| formula | space group | system | theory | result |
|---|---|---|---|---|
| Hf$_{2}$Se$_{3}$S | P$\bar{3}$m1 | - | r2SCAN+D3(BJ) | atomic volume 24.6 Å³ per atom |
| NbCuNi$_{6}$ | Cmmm | (001)-plane biaxial strain: -2% | DFT (r2SCAN) | maximum distance from Nb to its first-shell neighbors 2.603 Å; relative change in the (001) interplanar spacing 2.011 % |